When LuOI (No. 129) is calculated with r2SCAN+rVV10, the energy offset between the first and second valence bands is 0.00 eV.
We ran r2SCAN meta-GGA on K2NaAsO4 (P21/m) and found that its energy offset between the first and second valence bands is 0.00 eV.
We ran r2SCAN meta-GGA on KNaTeO4 (No. 11) and found that its energy offset between the first and second valence bands is 0.00 eV.
When C7H9N (No. 15) is calculated with r2SCAN+rVV10, the energy offset between the first and second valence bands is 0.01 eV.
When PbBi6Te10 (No. 166) is calculated with r2SCAN+rVV10, the energy offset between the first and second valence bands is 0.01 eV.
When (NH4)2H2P2O6 (Pccn) is calculated with r2SCAN+rVV10, the energy offset between the first and second valence bands is 0.00 eV.
When Cs2NaBP2 (No. 12) is calculated with r2SCAN+rVV10, the energy offset between the first and second valence bands is 0.05 eV.
We ran r2SCAN meta-GGA on Li2ZnSnS4 (Pc) and found that its energy offset between the first and second valence bands is 0.01 eV.
We ran r2SCAN+rVV10 on K2SnI2Cl2 (C2/m) and found that its energy offset between the first and second valence bands is 1.30 eV.
When NaNpO4 (No. 65) is calculated with r2SCAN meta-GGA, the energy offset between the first and second valence bands is 0.34 eV.
When Ag2(NO3)Br (No. 62) is calculated with r2SCAN meta-GGA, the energy offset between the first and second valence bands is 0.00 eV.
We ran r2SCAN+rVV10 on C17H13AgClN3O4S (No. 2) and found that its energy offset between the first and second valence bands is 0.10 eV.